O(2×2)/Ru(0001) surface with hcp-site O at 1/4 ML coverage, surface Ru atom (bonded to O and 9 Ru, and to In of the adsorbate; 1.2 Å below the adsorbate-free surface's top heavy atom; one of 3 alike) beside reacted InCl3 (split into In (on Ru) and 3 × Cl (on Ru)), adsorbed at an areal density of 0.99/nm² by r²SCAN ΔSCF on r²SCAN+rVV10 geometries (remark: its lab check passed, but had no case like this; other products may be lower) → Ru 3d5/2 BE (vs. EF, one-point calibration to experiment) 280.02 eV, Ru 3d5/2 core-level shift with respect to the substrate line 0.03 eV, ΔBE_initial(Ru 3d5/2) vs. substrate peak 0.10 eV, ΔBE_final(Ru 3d5/2) vs. substrate peak -0.07 eV